When Y₃Co₆Ga₂ (space group Im-3m) is calculated with r²SCAN, the average QTAIM atomic volume of Y is 16.2 Å^3, the average QTAIM atomic volume of Co is 14.8 Å^3 and the average QTAIM atomic volume of Ga is 18.1 Å^3.

When TiNi₄Si₂ (space group P4₂/mnm) is calculated with r²SCAN, the average QTAIM atomic volume of Ti is 10.5 Å^3, the average QTAIM atomic volume of Ni is 11.9 Å^3 and the average QTAIM atomic volume of Si is 12.7 Å^3.

We ran r²SCAN on La₂Sc₂Ge₂H (space group I4/mmm) and found that its average QTAIM atomic volume of La is 26.4 Å^3, its average QTAIM atomic volume of Sc is 12.6 Å^3, its average QTAIM atomic volume of Ge is 34.2 Å^3 and its average QTAIM atomic volume of H is 8.9 Å^3.

When NaTlTcBr₆ (space group P-31c) is calculated with r2SCAN+rVV10, the average QTAIM atomic volume of Na is 9.5 Å^3, the average QTAIM atomic volume of Tl is 31.8 Å^3, the average QTAIM atomic volume of Tc is 14.0 Å^3 and the average QTAIM atomic volume of Br is 38.5 Å^3.

When PbP2O6 (space group P21/c) is calculated with r²SCAN, the average QTAIM atomic volume of Pb is 21.8 Å^3, the average QTAIM atomic volume of P is 2.9 Å^3 and the average QTAIM atomic volume of O is 16.3 Å^3.

We ran r²SCAN on Sr₅InAl₈ (space group R-3m) and found that its average QTAIM atomic volume of Sr is 21.0 Å^3, its average QTAIM atomic volume of In is 31.3 Å^3 and its average QTAIM atomic volume of Al is 28.0 Å^3.

We ran r²SCAN on double perovskite Ca₂ScSbO₆ and found that its average QTAIM atomic volume of Ca is 11.6 Å^3, its average QTAIM atomic volume of Sc is 8.2 Å^3, its average QTAIM atomic volume of Sb is 8.7 Å^3 and its average QTAIM atomic volume of O is 13.6 Å^3.

We ran r²SCAN on MoNi₁₄Rh (space group Amm2) and found that its average QTAIM atomic volume of Mo is 12.5 Å^3, its average QTAIM atomic volume of Ni is 10.8 Å^3 and its average QTAIM atomic volume of Rh is 14.2 Å^3.

When Bi₂₅GaO₃₉ (space group P1) is calculated with r²SCAN, the average QTAIM atomic volume of Bi is 20.2 Å^3, the average QTAIM atomic volume of Ga is 8.7 Å^3 and the average QTAIM atomic volume of O is 14.3 Å^3.

When NiCu₄Sn (space group Pmmn) is calculated with r²SCAN, the average QTAIM atomic volume of Ni is 12.2 Å^3, the average QTAIM atomic volume of Cu is 12.1 Å^3 and the average QTAIM atomic volume of Sn is 16.6 Å^3.

We ran r²SCAN on La₁₀MgTi₇O₃₀ (space group P3) and found that its average QTAIM atomic volume of La is 17.4 Å^3, its average QTAIM atomic volume of Mg is 4.3 Å^3, its average QTAIM atomic volume of Ti is 6.8 Å^3 and its average QTAIM atomic volume of O is 12.2 Å^3.

We ran r²SCAN on Ti₅MnFe₆ (space group Immm) and found that its average QTAIM atomic volume of Ti is 10.2 Å^3, its average QTAIM atomic volume of Mn is 13.1 Å^3 and its average QTAIM atomic volume of Fe is 16.2 Å^3.

We ran r²SCAN on La₂Pd₃AlSn₄ (space group P-4m2) and found that its average QTAIM atomic volume of La is 23.5 Å^3, its average QTAIM atomic volume of Pd is 23.0 Å^3, its average QTAIM atomic volume of Al is 12.8 Å^3 and its average QTAIM atomic volume of Sn is 25.0 Å^3.

We ran r²SCAN on Mg₄In₃ (space group Immm) and found that its average QTAIM atomic volume of Mg is 9.0 Å^3 and its average QTAIM atomic volume of In is 40.8 Å^3.

We ran r2SCAN+rVV10 on BaSrMnSe₃ (space group Pnma) and found that its average QTAIM atomic volume of Ba is 27.5 Å^3, its average QTAIM atomic volume of Sr is 19.7 Å^3, its average QTAIM atomic volume of Mn is 14.4 Å^3 and its average QTAIM atomic volume of Se is 36.4 Å^3.

We ran r²SCAN on Ac₂CuSbS₅ (space group Cmc2₁) and found that its average QTAIM atomic volume of Cu is 13.6 Å^3, its average QTAIM atomic volume of Ac is 23.7 Å^3, its average QTAIM atomic volume of Sb is 20.7 Å^3 and its average QTAIM atomic volume of S is 26.4 Å^3.